Simulation summary

Mg3ZnIn12 (P4/mmm) was studied in DFT (r2SCAN), where its energy of formation equals 0.0 eV/atom. Within r²SCAN+U, Ca2MnHfO6 (P21/c) is found to have a distance to the next valence band of its spin of 0.00 eV.